* Ga3AlPBi3 (space group Amm2): DFT (LDA) density of states within about 0.2 eV of the Fermi level 0.123 states/eV per atom
* Al3PAs2 (space group P3m1), +2% uniaxial strain along [1-100], other dimensions held: rev-vdW-DF2 calculated smallest direct gap 1.973 eV
* WNi3 (space group P63/mmc): EAM (force field) lowest optical phonon at the zone centre (negative if imaginary) -90.02 cm⁻¹
* BaSr2As2 (space group P-3m1): hybrid DFT (HSE06) calculated band gap 2.0 eV